DFT results

Q: What does rev-vdW-DF2 give for trigonal MgYAlGe₂ [P3m1]?
A: The density of states within about 0.4 eV of the Fermi level is 0.170 states/eV per atom.

Task: estimate the HSE06 hybrid DFT result for monoclinic Ca₄O₃F₂ [C2/m].
Answer: formation energy -3.30 eV/atom

Task: estimate the HSE06 hybrid DFT result for a (100) slab of tetragonal LaIrRhAs₂ [P4/nmm] (8.6 Å film).
Answer: density of states within about 0.2 eV of the Fermi level 0.275 states/eV per atom

Task: estimate the MACE-MPA-0 (machine-learned potential) result for HfVO4 [C2/m].
Answer: volume 13.4 Å³/atom

Q: What does r²SCAN+D4 give for an ultrathin sheet of monoclinic Ga₄Se₃S [Cm] (2 layers) (remark: doubtful)?
A: The electron affinity is 3.77 eV.

Task: estimate the r2SCAN meta-GGA result for a (001) slab of orthorhombic TiPdP [Pnma] (14.6 Å film).
Answer: calculated band gap 0.00 eV

Q: What does rev-vdW-DF2 give for AlNiTe2Br2 [P-1]?
A: The density of states within about 0.4 eV of the Fermi level is 0.325 states/eV per atom.

Q: What does HSE06 hybrid DFT give for the (010) surface of Hf3PTe3 [P21/m] (9.6 Å film)?
A: The calculated band gap is 0.00 eV.

Q: What does r²SCAN+SOC give for YScCu2Ga2 [P-3m1]?
A: The density of states within about 0.4 eV of the Fermi level is 0.464 states/eV per atom.

Task: estimate the GGA-PBEsol result for an Ag-on-Mg substitution in cubic Mg₂GeO₄ [Fd-3m] (1 in 16).
Answer: substitution energy 6.73 eV

Task: estimate the SevenNet-l3i5 (machine-learned potential) result for InGaAlP3 [Cmc21] (remark: without LO-TO splitting).
Answer: highest zone-center phonon 402 cm-1

Q: What does rev-vdW-DF2 give for a Bi-on-Cd substitution (4-fold site) in rhombohedral NaCd₄As₃ [R-3m] (1 in 16)?
A: The density of states within about 0.4 eV of the Fermi level is 0.160 states/eV per atom.